Calculated properties

* Sc-substituted AlN in the layered hexagonal phase, kept flat, with Sc at 37.5% cation-site occupancy, stress-free, one quasi-random Al30Sc18N48 cell: r2SCAN cell parameter a 3.453 angstrom, unit-cell parameter c 4.299 angstrom
* amorphous Si3N4 with 4.3 NH2 and 4.3 NH per nm², tetrakis(dimethylamido)titanium adsorbed on a full inhibitor layer of acetic acid (bound by AcOH + NH2* → C2H3O2* + NH3; 4.3 per nm²), 1.16 nm² cell, gas at 10 Pa: transition-state theory on ωB97M-V//r²SCAN+rVV10 (remark: not checked against measurements; one patch of a glass that a learned potential made; the slab has a lower form; with estimated vibrations) log10(equilibrium coverage) of the molecularly adsorbed species at 250 °C, as a fraction of sites and with reactions neglected -6.2
* wurtzite gallium nitride, substitutional Pb impurity at the Ga site, net spin 1 μB at charge 0 and 0 μB at charge -1: DD-r²SCAN (remark: such values missed their lab check) emission FWHM at 0 K for hole capture in charge state -1 0.44 eV
* single interstitial Re atom in a-Ti42C17N41, relaxed from the largest voids, mean over sites: r2SCAN (remark: a learned potential made the glass) Re Bader charge in the transition state for the lowest-barrier migration hop 0.87 e, Re Bader volume in the transition state for the lowest-barrier migration hop 16.6 Å³, local moment on the Re atom at the top of the lowest migration barrier 0.0 μ_B, distance from Re to its nearest atom at the easiest hop's saddle 2.03 angstrom
* Mo(CO)⁺ + N2 dissociation channel of isolated Mo(CO)(N2)⁺: ωB97M-V//ωB97X-D3(BJ) (remark: not checked against measurements) dissociation energy D_0 0.75 eV
* a-Al2O3 on a-InGaZn4O7, O atom (bonded to 1 H at 0.97 Å, 1 Al at 1.88 Å and 1 Zn at 1.92 Å; bonded to the added H; 0.3 Å into the amorphous Al2O3 from the interface) at an O vacancy with added 2 H (charge +4; 0.3 Å into the amorphous InGaZn4O7 from the interface) in a stack: PBEsol ΔSCF on HSE06 geometries (remark: atoms' shifts narrowly missed their lab check; one small model of the interface; includes a wider rearrangement of the stack; atoms move off their sites; the passivant doesn't stay bonded at the defect; includes this model's interface dipole) O 1s core-electron binding energy shift (ΔCEBE), zeroed at the interior average of the amorphous InGaZn4O7 film without the defect 2.67 eV, O 1s initial-state shift with respect to the average binding energy in the interior of the amorphous InGaZn4O7 without the defect 1.36 eV, final-state contribution to the O 1s core-level shift relative to the mean line inside defect-free amorphous InGaZn4O7 1.31 eV
* hydroxylated (-111) face of monoclinic-phase HfO2 bearing 2.3 terminal and 2.3 bridging OH groups per square nanometer, surface Hf atom (bonded to 6 O, and to Co of the adsorbate; 1.6 Å below the adsorbate-free surface's top heavy atom) beside intact adsorbed CoCp(CO)2, coverage 0.76 per nm²: r²SCAN on r²SCAN+rVV10 geometries (remark: a bond of the surface opens) net Bader charge of the hafnium atom in the ground state 2.59 e
* a-In–Ga–Zn–O with cation ratio In:Ga:Zn = 2:2:1, Ga atom (bonded to 4 O at 1.82 to 1.91 Å), defect-free, quenched sample 8: r2SCAN (remark: such values missed their lab check; a learned potential made the glass) ⁷¹Ga quadrupole coupling constant (C_Q) -18.8 MHz, EFG tensor asymmetry 0.69
* clean TiN(100), reaction [C5H7O2]* + Ru(dmbd)(CO)3 → [C5H7O2]Ru(dmbd)(CO)2* + CO (Ru(dmbd)(CO)3 = tricarbonyl(2,3-dimethylbutadiene)ruthenium) at a full inhibitor layer of acetylacetone (enol) (bound by Hacac → C5H7O2* + ½ H2; 3.4 per nm²), 1.78 nm² cell: r²SCAN+rVV10 (remark: not checked against measurements; from a constrained structure, not a true saddle) TS energy relative to separated reactants 4.85 eV
* low-density amorphous InGaZnO4 (5.53 g/cm³), O atom (bonded to 1 In and 2 Ga; 2.57 Å from the defect) at an O vacancy holding one H (charge -1; as H on metal; the missing O was bonded to 1 In, 2 Ga and 1 Zn; nearest metals Ga at 1.8 Å, In at 2.5 Å, Ga at 2.5 Å, Zn at 2.7 Å and Zn at 2.9 Å): r2SCAN (remark: such values missed their lab check; a learned potential made the glass; it may ionize in a larger cell; metals trap two of the electrons, and in HSE06 such forms are almost never as stable as charge +1; includes a lasting rearrangement of the glass) ¹⁷O quadrupole coupling C_Q (eQV_zz/h) 5.84 MHz, EFG tensor asymmetry 0.24
* gaseous SiH3(Me-amd), name: (N,N'-dimethylacetamidinato)silane: CCSD(T)//ωB97X-D3(BJ) (remark: not checked against measurements; the ion is at best metastable; a dipole-bound anion wouldn't show in this basis) AEA -0.71 eV
* a-GaZnO (Ga:Zn = 2:1), Zn atom (bonded to 4 O; 3.14 Å from the defect) at an O vacancy (charge +2; the missing O was bonded to 1 Ga and 2 Zn; nearest metals Ga at 1.9 Å, Zn at 2.9 Å, Ga at 2.9 Å, Zn at 3.0 Å and Zn at 3.1 Å): LAK on r²SCAN geometries (remark: such values missed their lab check; a learned potential made the glass; the sign means little, as η is near 1) ⁶⁷Zn C_Q -35.5 MHz